DFT results

At the PET-MAD-S 1.6 (machine-learned potential) level, Cd3 S6 Se2 Zn5 (P3m1, trigonal) shows a bulk modulus of 64 GPa.
At the MACE-MPA-0+D3(BJ) (machine-learned potential) level, Ag2CdSiSe4 (Pmn21) shows a bulk modulus of 49 GPa.
According to r2SCAN meta-GGA, Sc4 Se3 Si1 (Cmmm, orthorhombic) has a bulk modulus of 83 GPa.
At the DFT (PBEsol) level, Cu1 Mo1 Se4 (P-1, triclinic) shows a bulk modulus of 72 GPa.
At the PET-OMAD-S (machine-learned potential) level, In1 La1 Mg1 Se2 Te1 (Pm, monoclinic) shows a bulk modulus of 18 GPa.
According to EAM (force field), Ti4 W5 (I4/mmm, tetragonal) has a bulk modulus of 189 GPa.
According to PET-OMat-S (machine-learned potential), Co5 Ga6 Os1 (Immm, orthorhombic) has a bulk modulus of 178 GPa.
At the DFT (PBEsol) level, Cu1 In1 S4 Sb1 (Imma, orthorhombic) shows a bulk modulus of 78 GPa.
According to PET-MAD-S 1.6 (machine-learned potential), Be1 Mg4 Te5 (I-4, tetragonal) has a bulk modulus of 38 GPa.
At the r2SCAN meta-GGA level, B3 Fe2 Ru1 (R32, rhombohedral) shows a bulk modulus of 308 GPa.
According to r2SCAN meta-GGA, Hg2 P4 Si1 Sn1 (I-4, tetragonal) (lattice fixed to that of Hg₂GeSiP₄) has a bulk modulus of 101 GPa.
According to SevenNet-l3i5 (machine-learned potential), Ba1 Bi2 Ca2 O1 Sr1 (I4mm, tetragonal) has a bulk modulus of 37 GPa.